Relaxed structures from a DFT study of the reaction Si-O + HBr → Si-Br + H-O of one molecule with one Si-O bond in amorphous SiOCN with 11% H (modelled as Si40O40N18C10H14)

They can include metastable forms, forms that only their symmetry keeps from distorting, and reference structures, such as a clean host or a free molecule. Many lattices were held, and may come from another functional. Learned potentials proposed many of the starting structures, and made any amorphous part.

A cell of the film after the reaction (1 Br, 10 C, 15 H, 18 N, 40 O and 40 Si atoms), relaxed in r2SCAN+rVV10:
124
Lattice="11.6475 0.0188 0.1176 0.0186 11.5256 -0.0268 0.1177 -0.0266 11.4698" pbc="T T T"
O 2.343 11.408 0.016
O 0.192 4.15 0.306
N 3.987 5.762 0.324
Si 7.529 5.025 0.403
Si 5.191 6.969 0.6
C 9.372 5.185 0.736
O 11.529 7.099 0.74
Si 7.976 7.803 0.795
O 7.373 9.303 0.787
O 0.037 0.824 0.86
Si 10.388 3.633 0.946
N 6.822 6.498 1.032
Si 8.065 10.786 0.957
H 3.821 8.881 1.094
H 7.727 2.806 1.164
N 7.076 3.58 1.284
Si 11.212 10.837 1.266
O 1.799 5.542 1.626
Si 3.274 4.858 1.73
C 4.456 8.244 1.719
O 4.56 3.857 1.785
N 9.61 10.5 1.804
Si 0.675 6.621 2.003
O 7.196 0.09 2.088
H 5.239 8.907 2.1
N 9.003 7.691 2.151
O 0.661 10.327 2.207
Si 9.405 6.041 2.399
Si 5.883 3.375 2.503
Br 2.205 2.794 2.555
H 11.091 2.188 2.849
C 10.492 3.1 2.787
N 1.669 7.84 2.832
Si 9.489 9.153 2.9
H 9.471 2.843 3.114
O 3.701 5.913 3.12
Si 3.383 7.661 3.074
O 5.83 1.904 3.186
O 8.343 5.227 3.329
C 10.986 6.059 3.273
Si 0.819 9.246 3.378
Si 6.443 0.407 3.496
H 4.499 5.572 3.602
O 5.369 10.702 3.7
O 5.924 4.501 3.761
N 10.859 8.837 3.889
O 8.252 9.38 3.943
Si 11.088 4.397 4.074
Si 7.097 5.469 4.311
O 6.698 7.055 4.291
H 1.727 3.942 4.495
Si 10.671 7.297 4.647
N 3.9 8.302 4.568
O 1.589 9.989 4.573
H 8.524 0.299 4.794
N 0.886 4.35 4.899
Si 7.719 8.2 4.944
Si 4.942 9.695 4.928
C 7.485 0.547 5.054
H 7.485 1.599 5.376
O 10.042 4.559 5.36
N 9.114 7.19 5.45
O 0.185 6.989 5.61
O 7.51 5.074 5.841
O 2.63 6.143 5.867
Si 1.08 5.663 5.968
C 6.56 9.256 5.959
Si 2.223 10.187 6.027
N 3.913 10.56 6.013
Si 3.346 7.572 6.085
Si 9.049 5.539 6.187
Si 7.059 11.047 6.529
O 4.742 7.24 6.803
O 1.353 11.369 6.764
N 2.318 8.677 6.934
H 3.585 1.973 7.322
Si 5.949 8.194 7.327
O 5.75 0.221 7.35
O 0.645 5.338 7.485
Si 4.527 10.726 7.632
O 8.165 11.057 7.706
H 2.251 3.029 7.83
N 9.514 5.309 7.814
C 2.817 2.126 8.093
O 6.879 7.091 8.137
Si 1.773 0.578 8.221
N 5.295 9.34 8.39
H 8.866 5.726 8.486
Si 11.041 5.056 8.582
Si 2.282 9.125 8.597
C 3.061 10.851 8.757
O 9.468 1.451 8.925
O 4.695 5.788 9.042
O 0.724 9.257 8.981
Si 8.833 11.468 9.118
O 9.959 10.307 9.242
N 11.513 3.535 9.31
Si 6.197 6.338 9.436
C 0.405 0.618 9.551
O 3.164 8.219 9.641
H 7.144 4.233 9.659
Si 10.727 2.055 9.76
Si 3.51 2.331 9.821
O 11.041 6.113 9.83
Si 11.457 10.405 9.805
Si 4.721 8.767 9.884
O 2.196 4.974 9.973
O 4.419 3.6 10.134
Si 3.818 5.109 10.235
N 7.157 5.111 10.182
O 4.442 1.093 10.34
Si 1.12 3.829 10.412
Si 3.688 11.202 10.445
N 5.74 7.598 10.523
H 6.876 11.169 10.589
C 7.872 0.051 10.772
N 2.066 2.447 10.797
H 7.709 1.123 10.945
O 4.682 10.031 10.925
O 9.153 7.565 11.007
Si 1.291 0.963 11.159
O 10.091 2.433 11.284
Si 10.406 6.501 11.263
O 11.476 9.981 11.364
